* ordered Hf0.5Zr0.5O2 (Pc, No. 7), F(O)–V(Hf), polar orthorhombic, layer-by-layer Hf/Zr ordering on (001), defect charge -3, O site (nearest neighbors: 2 Hf at 2.04–2.13 Å, 1 Zr at 2.17 Å): r2SCAN meta-GGA (remark: such values missed their lab check, which had only other elements) initial-state Zr 3d core-level binding energy shift relative to the pristine crystal for an atom 2.9 Å from the defect center -0.21 eV, initial-state Zr 3d core-level binding energy shift relative to the pristine crystal for an atom 3.4 Å from the defect center -0.72 eV, initial-state Zr 3d core-level binding energy shift relative to the pristine crystal for an atom 4.1 Å from the defect center -0.72 eV
* monoclinic ZrO2 (P21/c), Ge on Zr's site next to interstitial O, charge +2, on the O site with 3 Zr at 2.05 to 2.16 Å: r2SCAN meta-GGA (remark: such values missed their lab check, which had only other elements) initial-state Zr 3d core-level binding energy shift relative to the pristine crystal for an atom 2.1 Å from the defect center 0.59 eV, initial-state Zr 3d core-level binding energy shift relative to the pristine crystal for an atom 2.2 Å from the defect center 0.79 eV, initial-state Zr 3d core-level binding energy shift relative to the pristine crystal for an atom 3.6 Å from the defect center 0.60 eV, initial-state Zr 3d core-level binding energy shift relative to the pristine crystal for an atom 4.0 Å from the defect center 0.49 eV
* O4SiZr (I41/amd, No. 141), H(i) defect, charge state -1: r2SCAN meta-GGA (remark: such values missed their lab check, which had only other elements) Zr 3d binding-energy shift from the defect-free crystal in the initial-state approximation (average of 2 atoms 2.8 Å from the defect center) -0.29 eV, Zr 3d binding-energy shift from the defect-free crystal in the initial-state approximation (average of 2 atoms 4.1 Å from the defect center) -0.52 eV